CN4Zr2 (space group P-3m1) | r2SCANh+SOC | theoretical direct band gap 3.303 eV
4H-silicon carbide (space group P6_3mc), under biaxial strain of -0.5% in the (11-20) plane | LDA | theoretical direct band gap 3.305 eV; vs measured: unstrained SiC (3C, F-43m): smallest direct gap = 6.0 eV (298 K)
wurtzite zinc oxide, (10-10) biaxial strain, ε∥ = +2.4%, ε⊥ = 0 | r2SCAN+D4 | theoretical direct band gap 1.119 eV; vs measured: unstrained ZnO (P63mc): band gap = 3.2 eV (bulk)
CsF5Sr2 (space group I4/mmm) | PBEsol | theoretical direct band gap 5.914 eV
Cd2HfO4 (space group C2/m) | MS-PBEl | theoretical direct band gap 1.950 eV
InN7Sc6 (space group Immm) | HSE06 | theoretical direct band gap 1.536 eV
2H-WTe2 (space group P63/mmc) | HSE06 | theoretical direct band gap 1.342 eV
ordered Sn0.5Ge0.5O2 (space group I-4m2), under biaxial strain of -2.4% in the (001) plane | r2SCANh | theoretical direct band gap 3.630 eV
Lu2O2Te (space group P-3m1), (10-10) biaxial strain, ε∥ = +1%, ε⊥ = 0 | DD-RSH-CAM+SOC | theoretical direct band gap 1.052 eV
BeGe2MgP4 (space group I-4), (001) biaxial strain, ε∥ = -3.6%, ε⊥ = 0 | rSCAN | theoretical direct band gap 1.527 eV
Ba4P2ClBr (space group P2/m) | HSE06 | theoretical direct band gap 1.906 eV
AlAs4BGa2 (space group R3m) | PBEsol (remark: doubtful: the gap is so narrow that the bands may be crossed or inverted) | theoretical direct band gap 0.132 eV